Simulation summary

r2SCAN meta-GGA run on orthorhombic SnMgN2 (space group Pna21, orthorhombic), neutral vacancy on the tin sublattice, Sn-rich finished: defect formation energy = 5.64 eV
r2SCAN meta-GGA run on Sc6Ru7Al16 (space group Fm-3m), (110) surface, ending in 2 Al over 2 Sc and, on the other side, ending in Sc2Ru3Al8 over 2 Al finished: mean specific surface energy = 1.80 J m⁻², mean direction-averaged surface stress (tensile positive) = 1.4 N/m
r2SCAN meta-GGA run on β-Ga2O3 (space group C2/m, monoclinic), oxygen-site chlorine neighboring gallium-site titanium finished: (2+/+) level relative to the valence band maximum = 2.37 eV
r²SCAN with HSE06 band edges run on tetragonal ZnBeGe2As4 (space group I-42m, tetragonal), vacancy on the arsenic sublattice (remark: further charges may be stable) finished: number of unpaired electrons per defect of charge 0 = 1
r²SCAN+rVV10 with HSE06 band edges run on orthorhombic AuKSe (space group Cmcm, orthorhombic), antisite gold on the potassium sublattice, in the growth that favours it most finished: formation energy (charge 0, Fermi level at VBM) = 0.42 eV, formation energy (charge -1, Fermi level at VBM) = 2.96 eV, formation energy (charge -2, Fermi level at VBM) = 4.79 eV
r2SCAN meta-GGA run on Nb2CS MAX phase (space group P63/mmc, hexagonal), neutral vacancy on the niobium sublattice, Nb-rich finished: defect formation energy = 1.34 eV
HSE06 hybrid DFT run on orthorhombic Sr6PtC2N7 (space group P21212, orthorhombic), (110) facet, terminated by 2 Sr, with N, C, Sr, N, 2 N, N, Sr, C, N, 2 Sr, Sr, N, Sr, N and N beneath, from the bulk band edges finished: electron affinity (EA) = 2.13 eV
r²SCAN+rVV10 run on trigonal MnPS3 (space group P-31m, trigonal) finished: nearest-neighbour P–S distance = 2.03 Å, nearest-neighbour Mn–S distance = 2.60 Å
r2SCAN meta-GGA run on hexagonal Be3ZnRbF9 (space group P-6c2, hexagonal), self-trapped hole (STH) finished: self-trapping energy = 1.62 eV, level energy relative to the VBM (E − E_VBM) = 3.43 eV, structural distortion energy ΔE_dist = 1.81 eV, hopping energy barrier E_hop = 0.59 eV
r2SCAN meta-GGA run on trigonal Ti3FeS6 (space group P-31c, trigonal), (0001) facet, Ti-terminated, with 3 S beneath and, on the other side, terminated by 3 S, with FeTi2 beneath finished: mean specific surface energy = 0.88 J m⁻², mean direction-averaged surface stress (tensile positive) = 0.0 N/m
r²SCAN with HSE06 band edges run on tetragonal GaO (space group P41212, tetragonal), oxygen-site nitrogen, in the growth that favours it most (remark: further charges may be stable) finished: defect formation enthalpy with the Fermi energy at midgap = 1.63 eV
r2SCAN meta-GGA run on tetragonal GaAu2MgSr (space group I-4m2, tetragonal), (112) facet, Au-terminated, with SrMgGa beneath finished: electron work function = 3.51 eV